DFT results

a-InGaZnO4 model prepared by cooling at 3 K/ps, Zn atom (bonded to 4 O at 1.90 to 2.17 Å), quenched sample no. 5, free of defects by DFT-r2SCAN (remark: such values missed their lab check; a learned potential made the glass) -> quadrupole coupling C_Q of ⁶⁷Zn 27.1 MHz, field-gradient asymmetry η 0.52